Simulation summary

Compound; Symmetry; Method; Remark; Result; experimental value
SrCaPtAu; F-43m; r2SCAN; -; volume 24.1 A^3/atom; -
Ti4Cu2O; Fd-3m; r2SCAN; -; "C_abs/V of a small sphere in water (400–700 nm) 13 μm²/μm³; C_abs/V of a small sphere in water (700–1350 nm) 4.6 μm²/μm³"; -
Li3FeIrO5; P-1; r2SCAN+U; -; ⟨μ_spin(Fe)⟩ including induced moments 5 Bohr magnetons; -
Rh3Te2; Cmcm; r2SCAN; -; "⟨V_Bader⟩(Rh) 16.6 Å^3; ⟨V_Bader⟩(Te) 20.2 Å^3"; -
Ru2TiSi; Fm-3m; r2SCAN; -; "⟨V_Bader⟩(Ru) 16.4 Å^3; ⟨V_Bader⟩(Ti) 8.4 Å^3; ⟨V_Bader⟩(Si) 11.7 Å^3"; -
YFe2In; Pmma; r2SCAN; -; "average Bader charge of Y 1.56 e; average Bader charge of Fe -0.37 e; average Bader charge of In -0.83 e"; -
Mg3PdAu2; P4/mmm; r2SCAN; -; "average Bader charge of Mg 1.61 e; average Bader charge of Pd -1.63 e; average Bader charge of Au -1.59 e"; -
AgSb; C2/m; r2SCAN; -; ρλ figure of merit along the worst transport axis 25.4 ×10⁻¹⁶ Ω m²; -
Li8CdTl3; Cm; r2SCAN; -; "⟨V_Bader⟩(Li) 4.1 Å^3; ⟨V_Bader⟩(Cd) 44.9 Å^3; ⟨V_Bader⟩(Tl) 49.1 Å^3"; -
RbNaUBr6; P-31c; r2SCAN+U; -; "⟨V_Bader⟩(Rb) 30.6 Å^3; ⟨V_Bader⟩(Na) 9.8 Å^3; ⟨V_Bader⟩(U) 20.3 Å^3; ⟨V_Bader⟩(Br) 44.6 Å^3"; -
Nb2Pd9Cu; P4/mmm; r2SCAN; -; "Nb 4d partial density of states at the Fermi level per eV per Nb atom 0.54; Pd 4d partial density of states at the Fermi level per eV per Pd atom 0.14; Cu 3d partial density of states at the Fermi level per eV per Cu atom 0.40"; -
Li3Sc3TiTe8; R-3m; r2SCAN+rVV10; -; density of states at the Fermi level with spin-orbit coupling 0.11 per eV per atom; -
GeBr2 (germanium(II) bromide); P2_1/c; r2SCAN; -; bandgap (r2SCAN, SOC not included) 2.98 eV; -
Ba(H2PO2)2 (barium phosphinate); Ccce; r2SCAN+rVV10; elastically unstable; calculated density 3.07 g/cm^3; Ba(H2PO2)2 (phase not stated): density = 2.9 g/cm³ (powder)
Y6GaAl5; Cmmm; r2SCAN; -; "Im ε_inter at ħω = 3 eV 16; Im ε_inter at ħω = 5 eV 4.4"; -
SrCa4Pd2; P2_1/m; r2SCAN; -; "per-atom electron population of the occupied Pd(4d) states 9.7; EF-referenced center of mass of the occupied Pd 4d partial DOS -2.91 eV"; -